Calculations on Nd2Ni12As7 (space group #174) with DFT (r2SCAN) yield a mean Bader charge (Nd) of 1.55 e, a mean Bader charge (Ni) of 0.04 e and a mean Bader charge (As) of -0.51 e.
Calculations on KAu(SO4)2 (space group P-1) with DFT (r2SCAN) yield a mean Bader charge (K) of 0.92 e, a mean Bader charge (Au) of 1.33 e, a mean Bader charge (S) of 4.01 e and a mean Bader charge (O) of -1.28 e.
Calculations on CsBeVTe3 (space group #11) with r2SCAN+rVV10 yield a mean Bader charge (Cs) of 0.77 e, a mean Bader charge (Be) of 1.55 e, a mean Bader charge (V) of 1.18 e and a mean Bader charge (Te) of -1.17 e.
Calculations on RbLi2Ga2(BO3)3 (space group #13) with DFT (r2SCAN) yield a mean Bader charge (Rb) of 0.89 e, a mean Bader charge (Li) of 0.90 e, a mean Bader charge (Ga) of 1.98 e, a mean Bader charge (B) of 2.42 e and a mean Bader charge (O) of -1.54 e.
Calculations on Cs9InO4 (space group #140) with r2SCAN+rVV10 yield a mean Bader charge (Cs) of 0.43 e, a mean Bader charge (In) of 1.63 e and a mean Bader charge (O) of -1.39 e.
Calculations on La2AuSi2 (space group C2/m) with DFT (r2SCAN) yield a mean Bader charge (La) of 1.43 e, a mean Bader charge (Au) of -1.36 e and a mean Bader charge (Si) of -0.75 e.
With DFT (r2SCAN), we obtain for Sr2Ir (space group #12) a mean Bader charge (Sr) of 1.11 e and a mean Bader charge (Ir) of -2.22 e.
With DFT (r2SCAN), we obtain for Pd8InGe2 (space group #12) a mean Bader charge (Pd) of -0.24 e, a mean Bader charge (In) of 0.77 e and a mean Bader charge (Ge) of 0.56 e.
Calculations on HfAgB (space group #63) with DFT (r2SCAN) yield a mean Bader charge (Hf) of 1.64 e, a mean Bader charge (Ag) of -0.52 e and a mean Bader charge (B) of -1.12 e.
Calculations on Rb2Lu2(Te4O10)(TeO3)2 (space group P-1) with DFT (r2SCAN) yield a mean Bader charge (Rb) of 0.90 e, a mean Bader charge (Lu) of 2.27 e, a mean Bader charge (Te) of 2.32 e and a mean Bader charge (O) of -1.27 e.
With DFT (r2SCAN), we obtain for Sc2Co4Ga3 (space group Cmce) a mean Bader charge (Sc) of 1.54 e, a mean Bader charge (Co) of -0.58 e and a mean Bader charge (Ga) of -0.25 e.
With DFT (r2SCAN), we obtain for Cs3RuF7 (space group #127) a mean Bader charge (Cs) of 0.93 e, a mean Bader charge (Ru) of 2.19 e and a mean Bader charge (F) of -0.71 e.